Simulation summary

| Compound | Case | Theory | Remark | Result |
|---|---|---|---|---|
| hydroxylated alpha-Al$_2$O$_3$ (0001) carrying 15.3 × 10¹⁴ bridging OH/cm² | band of the antisymmetric Mo-O stretch of O bonded to two Al and Mo (mixed with the skeletal bend at Al bonded to six O; 2 modes per cell) at the reacting site after the step O-H* + (O)2MoF4* → (O)3MoF3* + HF (earlier: MoF6 binds at O-H and loses F as HF, then the grafted group loses F as HF to another O-H), 1.4 nm² cell | r²SCAN+rVV10 | not checked against measurements; the product may have lower forms; less sure, as it couples to atoms that were held | out-of-plane IR intensity per cell 6.9 km/mol |
| GaN(0001) at an F coverage of 3/4 relative to the outermost Ga atoms | recoil ejection of F from the surface, kick along the outward normal to the F atom, which has 1 F-Ga bond to the surface and is outermost, 1.05 nm² cell at 0 K, one trajectory after a recoil of 5.735 eV | r²SCAN molecular dynamics | - | E$_{kin}$,⊥ of the F atom at 7.38 fs 4.35 eV; E$_{kin}$,⊥ of the F atom at 16.32 fs 2.73 eV; E$_{kin}$,⊥ of the F atom at 25.64 fs 1.76 eV; E$_{kin}$,⊥ of the F atom at 39.69 fs 1.14 eV; E$_{kin}$,⊥ of the F atom at 56.3 fs 0.81 eV |
| RhCl(CO)$_2$* + O* → RhCl(CO)* + CO$_2$* on Rh(211) (7.5 O/nm² precoverage) | 1.07 nm² cell | r²SCAN+rVV10//rev-vdW-DF2 | the same calculation in rev-vdW-DF2 missed its lab check on clean surfaces' barriers; the barrier may be too high, as the path starts above the reactants' lowest state; the layer rearranges into a higher form than its reference, and a lower one may exist; the clean surface's value is doubtful; the barrier may be too low, as DFT didn't follow the whole path; the slab's lower magnetic state isn't used; it binds differently on the clean surface | ΔΔE_TS (covered − clean, each vs. gas phase) 3.17 eV |
| the aqueous oxidation of the Si-Ge bond of Si(GeH3)(OH)2-GeH3 (a cluster model of SiGe) by HO2⁻ | 2 further explicit waters, etchant at 1 mol/L, multistep oxidation | ωB97M-V/C-PCM//B3LYP-D4 | this method missed its lab check; no saddle was found, so a constrained structure stands in for it | Gibbs free energy of the first transition state (Si-O bond formation) relative to the separated reactants at 25 °C 25.0 kJ/mol |